formula; space group; system; functional; result; observed
Li₂FeTeO₆; P1, no. 1; -; r2SCAN+U shifted to the HSE06 gap; "static refractive index n(0) 2.67; electronic contribution to the dielectric constant 7.15; refractive index at a wavelength of 589 nm 3.18; birefringence in the long-wavelength limit 0.767; 589 nm birefringence 1.525; direct optical absorption onset E_onset at 1 μm⁻¹ 1.57 eV"; -
K₃LiPb₃O₈; R3̄m, no. 166; -; HSE06; calculated band gap 2.4 eV; -
Ca3Mg; Pm-3m; -; r²SCAN; atomic volume 37 Å^3/atom; -
Ni₁₂Al₃Sb; P4/mmm, no. 123; -; r²SCAN; "volume scaling exponent of the magnetic moment 1.63; bulk modulus −V(∂P/∂V) 198 GPa"; -
Mn3Fe3Ge2; P-6m2; -; r²SCAN; "bare plasma frequency ωpl 3.12 eV; Fermi-surface rms average of vF 3.01 ×10⁵ m/s; ρλ 17.2 ×10⁻¹⁶ Ω m²; minimum unscreened plasma frequency 2.79 eV; largest intraband plasma frequency 3.69 eV; product of bulk resistivity and mean free path (ρ0λ) along the optimal axis 11.8 ×10⁻¹⁶ Ω m²"; -
Ti3VZn2; Cmmm; -; r²SCAN; "V-site Vzz 2.01 ×10²¹ V/m²; V quadrupolar asymmetry parameter ηQ 0.01; magnitude of the V quadrupole coupling constant 2.53 MHz; highest zero-field quadrupole resonance frequency of the V nuclei 0.542 MHz"; -
CaTcIrSi2; I-4m2; -; r²SCAN; "Re(ε) at 633 nm 0.82; imaginary part of the dielectric function at 633 nm 16"; -
Tl8USe6; R-3; -; r2SCAN+rVV10; "mean atoms-in-molecules (AIM) basin volume for Tl 32.5 Å^3; mean atoms-in-molecules (AIM) basin volume for U 21.5 Å^3; mean atoms-in-molecules (AIM) basin volume for Se 32.0 Å^3"; -
RaGdF5; C2/c; -; r²SCAN; formation enthalpy -4.3 eV atom⁻¹; -
AuIn; P6₃/mmc, no. 194; -; r²SCAN; "In-site Vzz 2.95 ×10²¹ V/m²; In quadrupolar asymmetry parameter ηQ 0.00; magnitude of the In quadrupole coupling constant 55.1 MHz; highest zero-field quadrupole resonance frequency of the In nuclei 9.19 MHz"; -
CsRb2K(TeO3)2; P321; -; r²SCAN; "ΔE_hull 11 meV per atom; energy of cohesion 3.67 eV atom⁻¹; ρ_calc 4.06 g/cm3; SOC-corrected formation energy -1.606 eV atom⁻¹"; -
La₂Rh₃Ga₂; Cmcm, no. 63; -; r²SCAN; "distance between nearest rhodium atoms 2.53 Å; nearest-neighbour Rh–Ga distance 2.55 Å; nearest-neighbour La–Rh distance 2.87 Å"; -
Ba2MgF6; P-3m1; -; r²SCAN; energy offset between the first and second valence bands 0.11 eV; -
LuBiO4; I41/a; -; r²SCAN; "density of states effective mass for electrons 0.31 m₀; effective DOS Nc (T = 300 K) 4.3e+18 per cm³; energy offset of the second conduction band from the first 1.72 eV; hole effective mass mh* 3.7 m₀; DOS effective mass m*_DOS (holes) 8.9 m₀; effective density of states at the valence band edge at 300 K 6.7e+20 per cm³"; -
Ga₂S₃; Cmc2₁, no. 36; -; HSE06; "calculated direct gap Eg^dir 2.73 eV; calculated band gap in the presence of spin-orbit coupling 2.66 eV"; Ga2S3 (Cc): band gap 2.8 eV, band gap 3.2 eV
ordered Sr₂NBr₀.₂Cl₀.₈; R3̄m, no. 166; -; r²SCAN; "nearest-neighbour Sr–N distance 2.62 Å; nearest-neighbour Sr–Cl distance 3.13 Å; nearest-neighbour Sr–Br distance 3.25 Å"; -
Pd2Ag; I4/mmm; -; r²SCAN; "bare plasma frequency ωpl 5.78 eV; Fermi-surface rms average of vF 5.43 ×10⁵ m/s; ρλ 9.23 ×10⁻¹⁶ Ω m²; minimum unscreened plasma frequency 5.10 eV; largest intraband plasma frequency 6.09 eV; product of bulk resistivity and mean free path (ρ0λ) along the optimal axis 7.96 ×10⁻¹⁶ Ω m²"; -
BaHgGa₂Cl₈; R3̄, no. 148; -; r2SCAN+rVV10; atomic volume 29 Å^3/atom; -
Zr₅Sb; C2/m, no. 12; -; r²SCAN; resistivity–mean free path product along the worst axis 20.4 ×10⁻¹⁶ Ω m²; -
AgTaO₂F₂; P2₁/m, no. 11; -; r²SCAN; "Pugh's ratio B/G 3.03; longitudinal speed of sound 3.80 km/s; sound velocity vT (shear mode) 1.82 km/s; average acoustic velocity 2.05 km/s; Debye characteristic temperature 251 K; amorphous limit of the lattice thermal conductivity 0.70 W/m·K"; -
TbRu₂P₂; I4/mmm, no. 139; -; r²SCAN; compression modulus 173 GPa; -
La6Ru2RhPt; R3; -; r²SCAN; mean imaginary part of the interband dielectric function from 800 to 2500 nm 31; -
Ca₃Y₃Pd₄; Amm2, no. 38; -; r²SCAN; "ε″ (interband, 3 eV) 6.9; ε″ (interband, 5 eV) 5.2"; -
CaAgP; Pnma; -; r²SCAN; "P-site Vzz 5.46 ×10²¹ V/m²; P quadrupolar asymmetry parameter ηQ 0.51"; -
PbFe₂V₂O₈F₂; C2/m, no. 12; -; r2SCAN+U shifted to the HSE06 gap; "direct optical absorption onset E_onset at 1 μm⁻¹ 3.27 eV; calculated energy difference ΔE (absorption onset minus band gap) 0.14 eV; direct optical absorption onset E_onset at 10 μm⁻¹ 4.04 eV; direct contribution to the absorption coefficient at 589 nm 0.00 per μm; η_max of an ideal 0.5 μm thick solar cell (direct transitions only) 2.4 %"; -
Rb₂UZr₂Se₆; C2/m, no. 12; -; r2SCAN+rVV10; electronic density of states N(EF) with SO coupling 0.35 per eV per atom; -
Sm-211 (BaSm₂CuO₅); -; -; r2SCAN+U; "maximum sphere-projected spin moment ms without 4f moments 0.65 μB; energy by which the best altermagnetic configuration is favored over the best non-altermagnetic one -1.1 meV per magnetic atom"; -
TaV(PO4)3; R3c; -; r2SCAN+U; "abs(m_spin) on V (SOC) 0.82 μB; net μ_spin (SOC) 1.00 μB per formula unit"; -
Ti2Ta2Ir; I4/mmm; 193Ir Mössbauer spectrum; r²SCAN; Ir isomer shift relative to Ir metal 1.25 mm/s; -
Mg₃Zn₆Ga₅; Pmmn, no. 59; -; r²SCAN; "average Bader charge of Mg 1.57 e; average Bader charge of Zn -0.28 e; average Bader charge of Ga -0.61 e"; -
MgPu₂Cl₆; C2/m, no. 12; -; r2SCAN+rVV10; "m*e (∥ layers) 4.5 m₀; density of states effective mass for electrons 5.2 m₀; effective DOS Nc (T = 300 K) 3e+20 per cm³; energy offset of the next same-spin conduction band 0.00 eV; energy separation to the opposite-spin conduction band minimum 0.99 eV; hole effective mass mh* 11 m₀"; -
Ba₂Ag₃AuGa₄; P4̄m2, no. 115; -; r²SCAN; "barium 5d density of states at the Fermi energy per eV per barium atom 0.68; silver 4d density of states at the Fermi energy per eV per silver atom 0.073; gold 5d density of states at the Fermi energy per eV per gold atom 0.11; gallium 4s density of states at the Fermi energy per eV per gallium atom 0.049; gallium 4p density of states at the Fermi energy per eV per gallium atom 0.85"; -